## clean Pt(111) surface, N atom (in C5H16NSi2; bonded to H and 2 Si, and to Pt of the surface) of reacted SiMe3(NHSiMe3) (split into C5H16NSi2 (on Pt) and CH3 (on Pt)), adsorbate coverage of 0.94 per nm²
PBEsol ΔSCF on r2SCAN+rVV10 geometries results
remark: not checked against measurements; other products may be lower
core-level N 1s binding-energy shift (relative to N bonded to H and 2 Si in gaseous SiMe3(NHSiMe3), after adding the adsorbate-free surface's work function): 0.61 eV

## short-circuited Ru(0001)/Hf0.5Zr0.5O2(111)/Ru(0001) capacitor with a polar Pca2_1 film, 6 cation planes thick, ordered alloy, hcp Ru strained to fit the film, abrupt single-domain model, polarization counted from cubic fluorite, with In in place of all the outermost cations and 1/2 O removed for each outermost cation at its top interface, at the bottom electrode
PBEsol on r2SCAN+rVV10 geometries results
remark: the same calculation in r2SCAN+rVV10 missed its lab check; includes any change in the interface's bonding
ferroelectric modulation of the electron barrier height (polarisation away from minus towards the electrode): -0.11 eV

## amorphous GaZnO_x (Ga/Zn = 1/1), O atom (bonded to 1 Ga and 2 Zn at 1.84 to 1.88 Å), quenched, defect-free, sample ID 3
r2SCAN results
remark: such values missed their lab check; a learned potential made the glass
¹⁷O C_Q: 4.93 MHz
asymmetry ηQ of the quadrupole coupling tensor: 0.87

## elemental silicon (Fd-3m, cubic), O substituting for Si at the Lomer dislocation, Burgers vector 1/2⟨110⟩, line along ⟨110⟩, glide plane (001), core structure: 5/7 ring, one defect per 15.4 Å of line
HSE06 on r2SCAN geometries results
remark: the same calculation in r2SCAN missed its lab check; the crystal between the cell's cores is strongly sheared
binding energy to the dislocation (positive = attractive) at a Fermi level 0.23 eV above the VBM: 1.71 eV
binding energy to the dislocation (positive = attractive) at a Fermi level 0.93 eV above the VBM: 1.59 eV

## zinc-blende gallium monophosphide (F-43m, cubic), phosphorus vacancy, N↑ − N↓ equivalent to 0 μB at q = -1 and 1 μB at q = -2
HISS results
remark: one charge is never the lowest (negative U); such barriers missed their lab check, and real ones can be far lower
classical activation energy for electron capture at charge -1, from the CC diagram: 0.02 eV
Marcus activation energy for electron capture by the defect in charge state -1: 0.02 eV

## bilayer of PtSSe (S-Pt-Se from the bottom) on ZrS2 in AbC AcB stacking, stacking listed bottom to top, anions in uppercase, layers strained to a common in-plane lattice constant
LDA results
remark: not checked against measurements
valence band edge Ev relative to the vacuum above the top surface: -5.519 eV
conduction band minimum relative to the top vacuum level: -4.950 eV

## bulk AlP (F-43m) in which 3.12% of the phosphorus sites are occupied by selenium (impurity density 7.6×10²⁰ cm⁻³), periodic dopants in the neutral charge state, lattice vectors of the r2SCAN-relaxed undoped host, spin-orbit effects omitted
TASK on r2SCAN geometries results
remark: the same calculation in HSE06 missed its lab check
calculated doping-induced change in the separation of the host-like conduction and valence band edges: -0.017 eV

## gas-phase reaction Ta(OH)F4 + H2O → Ta(OH)2F3 + HF
ωB97M-V//ωB97X-D3(BJ) results
Eckart tunneling correction factor for the highest transition state at 100 °C: 1
Eckart tunneling correction factor for the highest transition state at 200 °C: 1
Eckart tunneling correction factor for the highest transition state at 300 °C: 1
Eckart tunneling correction factor for the highest transition state at 400 °C: 1

## alpha-Al2O3 (R-3c), Y on Al's site next to Zr on Al's site, charge -1, spin 1, about C1 symmetry, nucleus: Y with 6 O at 2.10 to 2.30 Å, part of the defect, 2.7 Å from the atom with the most spin
PBEsol on HSE06 geometries results
local spin population from Voronoi analysis: 0.343 electrons

## CH3CH(CH3)OH(a) → CH3C(CH3)OH(a) + H(a) on Ru(0001) precovered with 1.3 2,3-dimethylbutadiene/nm², 1.59 nm² cell, dmbd: 2,3-dimethylbutadiene
RPBE//rev-vdW-DF2 results
remark: the clean surface's cell may differ in width
change in transition-state energy from the clean surface, with both energies relative to the gas: 0.17 eV

## a single Y adatom on Zn(0001)
transition-state theory on PBEsol with r2SCAN+rVV10's prefactor results
remark: the same calculation in r2SCAN+rVV10 missed its lab check on barriers
site-to-site jump frequency per path along the easiest direction at 25 °C: 2700 s⁻¹
site-to-site jump frequency per path along the easiest direction at 100 °C: 190000 s⁻¹
site-to-site jump frequency per path along the easiest direction at 250 °C: 2.4e+07 s⁻¹
site-to-site jump frequency per path along the easiest direction at 400 °C: 3.6e+08 s⁻¹

## baddeleyite (zirconium(IV) oxide), chlorine-for-oxygen substitution next to a tantalum-for-zirconium substitution, charge +1, spin 1/2, on the O site with 3 Zr at a mean 2.09 Å, about C1 symmetry, nucleus: Zr with 7 O at 2.05 to 2.26 Å, 3.49 Å from the atom with the most spin
PBEsol on HSE06 geometries results
remark: not checked against measurements
quadrupole interaction constant eQV_zz/h for zirconium-91: -21.4 MHz

## amorphous InGaO_x (In/Ga = 2/1), O atom (neighbours Ga at 1.98 Å (which has 5 O), In at 2.11 Å (6 O), In at 2.16 Å (6 O), In at 2.19 Å (6 O)), non-defective cell, melt-quench realization 5, spectrum broadened by 1 eV, photon energies calibrated using the experimental ZnO peak
r2SCAN with a full core hole results
remark: not checked against measurements; a learned potential made the glass
O K-edge σ_abs at peak 1 of 3: 1.28 Mb
absolute height of the 2nd of 3 peaks in the oxygen K-edge absorption spectrum: 0.81 Mb
σ_abs at the 3rd of 3 O K-edge peaks: 0.77 Mb

## BF3 on the (101) face of fluorinated anatase TiO2 with 5.2 terminal F and 5.2 bridging F per nm², 0.86 intact molecules per nm²
ωB97M-V//r2SCAN+rVV10 results
remark: not checked against measurements
adsorption energy, negative when adsorption is favourable: -0.26 eV

## an α-In2Se3-type monolayer of Ga2Se2Te (Se-Ga-Te-Ga-Se from the bottom), in a form with one fourfold metal, as in the polar form, but sheared, on the polar form's lattice
r2SCAN results
remark: not checked against measurements; rough, as the gap is nearly or fully closed; the gap closes away from the polar form, so it's sensitive to the k-mesh; the polar form is unstable
relative energy (polar phase set to zero): -6.62 meV per 5-atom cell

## a shorted capacitor of polar (Pca21) ZrO2 (001) between Zr-ended ZrB2(0001) electrodes, 8 cation planes thick, AlB2-type ZrB2 strained to fit the film, abrupt single-domain model, polarization counted from cubic fluorite
RPBE on r2SCAN+rVV10 geometries results
remark: the same calculation in r2SCAN+rVV10 missed its lab check; includes any change in the interface's bonding
ferroelectric modulation of the electron barrier height (polarisation away from minus towards the electrode): 0.40 eV

## Si2N2O (Cmc21), sinoite structure, axes c < b < a, in shear on (100) along [001], other stresses relaxed
r2SCAN results
relative volume change at 21% shear strain: -1.2 %
relative volume change at 24.5% shear strain: -1.5 %
relative volume change at 28% shear strain: -1.8 %
relative volume change at 31.5% shear strain: -2.2 %
relative volume change at 32.4% shear strain: -2.4 %
relative volume change at 33.2% shear strain: -2.6 %

## interstitial O near the SiO2/Si(111) interface, interface 1, 0.7 Å on the Si side, 2 Si coordination for charge 0, 2 Si coordination for charge -2, EF = EV of Si, μ referenced to O2 molecules
r2SCAN results
remark: one site in one model; its rebonding leaves an atom further out short of a bond; not checked against measurements
formation energy, charge state -1: -0.43 eV
formation energy, charge state -2: 0.69 eV

## gas-phase protolysis PtH(MeCp)(CH3)2 + H2 → PtH2(MeCp)(CH3) + CH4
PW6B95-D3(BJ)//ωB97X-D3(BJ) results
remark: the same calculation in ωB97M-V missed its lab check on transition metals' reaction enthalpies
heat of reaction ΔH at 298 K: -78.6 kJ/mol

## amorphous In-Zn oxide (In:Zn = 1:3), O atom (bonded to 4 Zn; 4.00 Å from the defect) at interstitial H (charge +1; as a hydroxyl; nearest metals Zn at 2.3 Å, Zn at 2.4 Å, In at 2.7 Å, Zn at 2.9 Å and Zn at 3.2 Å)
LAK on r2SCAN geometries results
remark: such values missed their lab check; a learned potential made the glass; includes a lasting rearrangement of the glass
¹⁷O C_Q: -1.61 MHz

## the reaction SiIN(CH3)2* → N(CH3)2* + SiI* on Si/Ti-terminated Ti5Si3(0001)
optB88-vdW//rev-vdW-DF2 results
remark: the same calculation in rev-vdW-DF2 missed its lab check; the program warned about an electronic state
activation energy (Ea) relative to the adsorbed reactant state: 1.11 eV

## amorphous oxide with a metal composition of In:Ga:Zn = 2:1:1, O vacancy (charge +1; the missing O was bonded to 2 In, 1 Ga and 1 Zn; nearest metals Ga at 2.2 Å, Zn at 2.2 Å, In at 2.4 Å, In at 2.7 Å and In at 3.2 Å)
r2SCAN results
remark: not checked against measurements; a learned potential made the glass; this form is never the stable one in HSE06
square root of the second central moment of the full EPR spectrum due to In, Ga and H hyperfine interactions: 389.3 mT
square root of the second central moment of the full EPR spectrum due to In, Ga and H hyperfine interactions without the nucleus contributing most: 33.0 mT
normalized participation ratio of the spin density (~170-atom cell): 0.041

## ferroelectric orthorhombic hafnium(IV) oxide, aluminum-for-hafnium substitution next to a hydrogen interstitial defect, charge -1, spin 1/2, about C1 symmetry, nucleus: Hf with 7 O at 2.04 to 2.26 Å, 3.22 Å from the atom with the most spin
r2SCAN on HSE06 geometries results
remark: hardly checked against measurements for such a metal; this charge is never the stable one; the electron may be partly the host's own; the orbital term is left out, and may be large; the isotropic part lacks core polarization
¹⁷⁷Hf isotropic hyperfine parameter a_iso: -3.15 MHz
axial part (A∥ − A_iso)/2 of the ¹⁷⁷Hf hyperfine tensor: 7.08 MHz

## α-cristobalite SiO2(101) with 4.9 single silanols per nm², reaction O-Ni(acac)* + H2 → O-NiH* + Hacac (co-reactant's ligand exchange; following O-H* + Ni(acac)2 → O-Ni(acac)* + Hacac; the grafted Ni is bonded to one O and one OH of the surface), 1.63 nm² cell
rev-vdW-DF2//r2SCAN+rVV10 results
remark: r2SCAN+rVV10 missed its lab check on barriers
Ea (relative to the adsorbed state): 1.32 eV
TS energy vs. separated reactants: 1.28 eV
Eb,rev referenced to the adsorbed products: 0.23 eV
overall energy barrier including desorption (largest rise from any state to a later one): 1.91 eV

## reaction AlCl3* → AlCl2* + Cl* on Al-terminated RuAl(100) precovered with 2.5 acac per nm², 1.61 nm² cell, acac: acetylacetonate
harmonic transition-state theory on rev-vdW-DF2 results
remark: this method missed its lab check on clean surfaces' barriers; the saddle has no imaginary mode on a rigid slab; may be too fast, as any rise to the separated fragments isn't counted
log₁₀ of the forward rate constant kf (s⁻¹) at 200 °C: 4.5
log₁₀ of the forward rate constant kf (s⁻¹) at 300 °C: 5.9
log₁₀ of the forward rate constant kf (s⁻¹) at 400 °C: 6.9

## adsorbed Ni5 cluster on the basal plane of monolayer 1T-PtSe2, lowest-energy isomer identified, without surface reaction
rev-vdW-DF2 results
remark: the same calculation in r2SCAN+rVV10 missed its lab check; rests on an intact structure that is metastable against reacting with the surface; the program warned about an electronic state; the flat form isn't level
mean adsorption energy per atom relative to free atoms (positive = exothermic): 3.28 eV

## N2H4* decomposition to NH2NH* and H* on the (321) face of molybdenum carrying 1.8 acetylacetonate groups per square nanometer, 1.67 nm² cell, acac: acetylacetonate
r2SCAN+rVV10//rev-vdW-DF2 results
remark: the same calculation in rev-vdW-DF2 missed its lab check on clean surfaces' barriers; the layer has a lower arrangement that the search missed
activation energy (Ea) relative to the adsorbed reactant state: 0.53 eV
reverse activation energy relative to the separately adsorbed products: 1.96 eV

## O incorporated interstitially just under the mixed Al–Rh termination of RhAl(110), most stable subsurface site at depths of 2.15 to 4.3 Å, 1.3 O per nm²
rev-vdW-DF2 results
maximum relaxation distance of any host atom: 0.54 Å
deformation energy E_def of the host lattice: 1.78 eV

## Co (Fm-3m), Cu-C pair (Cu on Co's site and interstitial C), 108-site supercell, 3.04 Å apart, sharing 3 host neighbours, C beside 6 Co
r2SCAN results
excess relaxation volume of the pair over the two separated defects combined: 0.0 Å³
max. displacement of a matrix atom: 0.12 Å
q_Bader(Cu): -0.11 e
shortest copper-cobalt distance: 2.49 Å
displacement of Cu from the ideal lattice site: 0.01 Å
q_Bader(C): -0.96 e

## additional C atom in a-Ru72B28, single cell, highest saddle of the easiest percolating path, local environment Ru(1.87), Ru(1.91), Ru(1.96), Ru(2.22) Å, no ZPE
r2SCAN results
remark: not checked against measurements; a most stable site has a host atom moved to another place, and a lower one may have been missed; for H in metallic glasses such barriers are mostly above the measured ones; a learned potential made the glass
diffusion barrier: 1.51 eV

## transition state of the gas-phase ligand exchange Cu(dmap)2 + SiH2Cl2 → CuH(dmap) + SiHCl2OCH(CH2N(CH3)2)(CH3), doublet path, step 1 of 2; dmap: 1-dimethylamino-2-propoxide
ωB97X-D3(BJ) results
net spin population (α − β) on the first reactant moiety: 0.91

## 2H-MoS2 (space group P63/mmc) with N replacing 2.08% of the S atoms (7.7×10²⁰ cm⁻³), layered bulk crystal, periodic neutral dopants, pristine r2SCAN+rVV10 cell, no SOC
TASK on r2SCAN+rVV10 geometries results
remark: the same calculation in HSE06 missed its lab check; the band edge that is followed isn't the host's outermost in this method
calculated doping-induced change in the separation of the host-like conduction and valence band edges: -0.122 eV